Calculated properties

| crystal | symmetry | system | theory | remark | result |
|---|---|---|---|---|---|
| Ag₇Cu₂ | C2/m | (100)-oriented surface, 13.0 Å film | BEEF-vdW | - | density of states within about 0.2 eV of the Fermi level 0.295 states/eV per atom |
| YPdNiIn | - | (110) film, about 9 Å thick, with Pb for the outermost In | PBEsol | - | density of states within about 0.2 eV of the Fermi level 0.703 states/eV per atom |
| CoNi4 | I4/m | - | LDA | - | density of states within about 0.2 eV of the Fermi level 1.353 states/eV per atom; spin polarisation near the Fermi level -73.90 %; largest spin moment on one atom 1.625 μB |
| Ta2WCo9 | - | (0001) film, about 12 Å thick ({111} on the underlying cubic axes), with Rh for the outermost Co | PBEsol | - | density of states within about 0.2 eV of the Fermi level 0.976 states/eV per atom |
| Y₂ZnIn | P4/mmm | (110)-oriented surface, 5.1 Å film | HSE06 | doubtful | density of states within about 0.2 eV of the Fermi level 0.899 states/eV per atom |
| Ba₆IrPt | R3̄ | - | PBEsol | - | density of states within about 0.2 eV of the Fermi level 0.938 states/eV per atom |
| Ti₄CoBi₂ | I4/mcm | (101)-oriented surface, 10.9 Å film | r2SCAN | - | density of states within about 0.2 eV of the Fermi level 0.957 states/eV per atom |
| Pt4AgCu5 | P4/mmm | (101) surface, 8.1 Å film | PBEsol | - | density of states within about 0.2 eV of the Fermi level 0.803 states/eV per atom |
| Y₂Ni₂Sn | Immm | (010)-oriented surface, 5.6 Å film | HSE12 | - | density of states within about 0.2 eV of the Fermi level 0.311 states/eV per atom |
| Ru₃Co₂Ni₂ | Cm | - | r2SCAN | - | density of states within about 0.2 eV of the Fermi level 1.292 states/eV per atom; spin polarisation near the Fermi level -11.42 %; largest spin moment on one atom 1.760 μB |
| Y₅GeTe₄ | I4/m | - | r²SCAN+rVV10 | - | density of states within about 0.2 eV of the Fermi level 0.491 states/eV per atom |
| Pd2NiTe6 | P-31m | - | PBEsol | doubtful | density of states within about 0.2 eV of the Fermi level 0.421 states/eV per atom |